Task: estimate the harmonic transition-state theory on RPBE//rev-vdW-DF2 result for the reaction Co(tmeda)Cl2* → Co(CH3N(CH2)CH2CH2N(CH3)CH3)Cl2* + H* on Si-terminated CoSi2(111) precovered with 5.4 CH3 per nm² (1.49 nm² cell, tmeda: tetramethylethylenediamine) (remark: the surface itself rearranges; may be too fast, as any rise to the separated fragments isn't counted).
Answer: log10 of the forward rate coefficient in s⁻¹ at 200 °C -3.3, log10 of the forward rate coefficient in s⁻¹ at 300 °C -0.5 and log10 of the forward rate coefficient in s⁻¹ at 400 °C 1.5

Task: estimate the r2SCAN+rVV10//rev-vdW-DF2 result for single H atom on the Rh(211) surface bearing 2.2 CH3C5H4 per nm² (in-plane cell area 1.78 nm²) (remark: the same calculation in rev-vdW-DF2 missed its lab check on clean surfaces; the slab's lower magnetic state isn't used; the clean surface's cell may differ in width).
Answer: ΔE_ads relative to the clean surface (positive = weaker adsorption) 0.07 eV

Q: What does RPBE ΔSCF on r2SCAN+rVV10 geometries give for an N atom (bonded to 2 C and Hf) of intact adsorbed HfCp(NMe2)3 on bare C54-TiSi2(001) (coverage 0.64 per nm²) (remark: not checked against measurements; the thin slab distorts; the surface is metastable, as it has a lower form; partly dissociated, with a bond stretched by over 18%; at best metastable, as a reacted form is lower; the hole is probably overscreened in this small cell; a charge-transfer final state, so the main line may lie higher)?
A: The core-level N 1s binding-energy shift (relative to N bonded to 2 C and Hf in gaseous HfCp(NMe2)3, a mean over 3 such atoms, after adding the adsorbate-free surface's work function) is -1.05 eV.

Q: What does r²SCAN give for an O atom (bonded to 2 Ga and 1 Zn; 3.32 Å from the defect) at an O vacancy holding two H (charge +2; as one H on metal and a hydroxyl; the missing O was bonded to 2 Ga and 1 Zn; nearest metals Ga at 1.9 Å, Ga at 1.9 Å, Ga at 3.5 Å, Zn at 3.8 Å and Ga at 3.8 Å) in amorphous Ga-Zn oxide (Ga:Zn = 1:1) (remark: not checked against measurements; a learned potential made the glass; includes a lasting rearrangement of the glass; without the cell's charged background, about 0.2 eV higher per unit of positive charge; with the core hole its sign may differ)?
A: The initial-state oxygen 1s core-electron binding energy minus its mean value in the film without defects is -0.23 eV and the ΔE_B(O 1s, initial state) with respect to the same site in the defect-free cell is -0.49 eV.

Task: estimate the r2SCAN+rVV10 result for a perovskite cell of 8 BaTiO3 units with 1 of its barium atoms replaced by lead (relaxed to zero stress, R3m symmetry, referred to the pseudocubic cell with a ≤ b ≤ c) (remark: not checked against measurements).
Answer: cell parameter a 3.998 angstrom, b 3.998 angstrom, c 3.998 angstrom, cell volume divided by the number of formula units 63.93 Å³, mean angle subtended at a shared anion by adjacent octahedral cations 171.8 deg and max. cell-angle deviation from 90° 0.2 deg

Q: What does PBEsol ΔSCF on r2SCAN+rVV10 geometries give for a Cl atom (bonded to Hf; 2.3 Å above the adsorbate-free surface's top heavy atom; one of 3 alike) of intact adsorbed HfCl4 on α-quartz SiO2(10-10) with 7.6 vicinal silanols per nm² (coverage 0.76 per nm²) (remark: not checked against measurements)?
A: The E_B(Cl 2p3/2) − E_B(Cl 2p3/2, Cl bonded to Hf in HfCl4 gas) is -1.19 eV.

Task: estimate the r2SCAN+rVV10 result for a C atom (bonded to O and Co; one of 5 alike) of intact adsorbed dicobalt hexacarbonyl tert-butylacetylene on bare monoclinic HfO2(-111) (coverage 0.76 per nm²) (remark: at best metastable, as a reacted form is lower).
Answer: C–O bond length 1.14 angstrom, C–Co bond length 1.77 angstrom and z coordinate relative to the highest non-hydrogen atom of the slab without adsorbate 4.2 angstrom

Q: What does RPBE on r2SCAN geometries give for Ti on W's site in amorphous Ru46W28N26 (mean over sites) (remark: not checked against measurements; a learned potential made the glass; only 2 sites gave a value; sites were chosen for an easy hop of the host's atom)?
A: The dopant–vacancy pair binding energy, adjacent W vacancy, positive if attractive is -0.17 eV, the hopping barrier to a neighbouring vacant W site is 0.69 eV and the excess activation energy of vacancy-mediated hopping over W's own (hop barrier difference less vacancy binding) is -0.45 eV.

Q: What does HISS give for interstitial B near the interface of HfO2/SiO2 on Si(001) (model 2) (0.0 Å into the amorphous SiO2 from interface 3, the second interface of SiO2 with HfO2, bonded to 2 O at charge +3, bonded to 2 Hf + 1 O at charge -1) (remark: one site in one model; includes a wider rearrangement of the stack; the defect moves or rebonds away from this site; not converged with the cell's size; its depth differs with its charge; the same calculation in HSE06 missed its lab check)?
A: The spacing of the (q/q−1) and (q+1/q) charge transition levels, U_eff = ε(q/q−1) − ε(q+1/q), at q = +2 is -1.56 eV, the spacing of the (q/q−1) and (q+1/q) charge transition levels, U_eff = ε(q/q−1) − ε(q+1/q), at q = +1 is 5.01 eV and the spacing of the (q/q−1) and (q+1/q) charge transition levels, U_eff = ε(q/q−1) − ε(q+1/q), at q = 0 is -1.68 eV.

Q: What does r2SCAN with a full core hole give for an O atom (neighbours Ga at 1.89 Å (which has 4 O), In at 2.19 Å (5 O), In at 2.20 Å (5 O), In at 2.51 Å (6 O)) in amorphous In-Ga-Zn oxide (In:Ga:Zn = 10:1:1) (defect-free, quenched sample 5, 1 eV broadening, energy scale calibrated to ZnO's measured peak) (remark: not checked against measurements; a learned potential made the glass)?
A: The peak absorption cross section at the oxygen K edge (1st peak out of 4) is 0.90 Mb, the O K-edge absorption cross section at the 2nd of 4 peaks is 1.03 Mb, the maximum cross-section of the 3rd of 4 peaks in the O K-edge absorption spectrum is 0.86 Mb and the O K-edge XAS peak cross-section (peak 4 of 4) is 0.35 Mb.

Task: estimate the BEEF-vdW on rev-vdW-DF2 geometries result for an ordered monolayer of the carboxylic acid C19H38O2 (R-COOH → RCOO* + H*, R = octadecyl, H* on a surface anion) on bare (1-102)-oriented α-Al2O3 substrate (remark: this kind of calculation missed its lab check).
Answer: molecular surface concentration (2.74 or 4.11, whichever has the lower energy per molecule) 4.11 molecules/nm²

Q: What does r²SCAN give for a Sc dopant on an Al site paired with a S dopant on a N site in wurtzite AlN [P63mc] (net charge +1 e)?
A: The Bader effective charge of an individual Al atom at a distance of 5.6 Å from the defect center is 2.40 e.

Task: estimate the PBEsol on HSE06 geometries result for a S dopant on a N site paired with a Fe dopant on a Ga site in wurtzite GaN (charge 0, spin 2, about Cs symmetry, nucleus: Fe with 3 N at 1.97 to 2.05 Å and 1 S at 2.29 Å, part of the defect and with the most spin).
Answer: atomic spin population (Voronoi partitioning) 3.321 electrons

Q: What does transition-state theory on r2SCAN+rVV10 give for a single Al adatom on Si(100)-(2×1), with one OH and one H on each dimer, and every OH on the same side of the row (remark: this method missed its lab check on barriers; the adatom is only metastable, as it can react with the surface; a lower route may have been missed; may depend on the cell and k-mesh)?
A: The jump rate per path along the easiest diffusion direction at 25 °C is 260 s⁻¹, the jump rate per path along the easiest diffusion direction at 100 °C is 33000 s⁻¹, the jump rate per path along the easiest diffusion direction at 250 °C is 8.4e+06 s⁻¹ and the jump rate per path along the easiest diffusion direction at 400 °C is 1.8e+08 s⁻¹.

Q: What does r2SCAN on HSE06 geometries give for C on N's site next to O on N's site in h-BN [P63/mmc] (at the measured lattice, charge +1, spin 1/2, about Cs symmetry, nucleus: B with 2 N at 1.43 to 1.44 Å and 1 C at 1.51 Å, 1.51 Å from the atom with the most spin)?
A: The nuclear quadrupole coupling constant of ¹¹B is 4.16 MHz and the atomic spin population (Voronoi partitioning) is 0.020 electrons.

Q: What does rev-vdW-DF2 give for an ordered monolayer of the carboxylic acid C7H6O2 (R-COOH → RCOO* + H*, R = phenyl, H* on a surface anion) on bare hex-La2O3(0001) (coverage 3.74 molecules nm⁻², 2 per surface cell) (remark: this kind of calculation missed its lab check; includes a rearrangement of the surface)?
A: The monolayer thickness d between the uppermost atoms of the uncoated substrate and of the molecules, neglecting H is 5.7 angstrom.